First-principles data

formula; space group; system; method; result
SnSe2 (tin diselenide); -; two-dimensional structure; r²SCAN; "average nearest-neighbor distance ⟨dNN⟩ 2.717 Å; vertical distance between the top and bottom atoms 3.149 Å; lattice parameter a 3.836 Å; mean bond length between the Se site and its 3 nearest neighbours 2.717 Å"
TiTa2Hf2Se10; No. 156; +1.5% biaxial strain in (0001), no Poisson relaxation; PBE+D3(BJ); "average nearest-neighbor distance ⟨dNN⟩ 2.624 Å; shortest Ta–neighbor distance in the first coordination shell 2.626 Å; maximum first-shell bond length around tantalum 2.628 Å"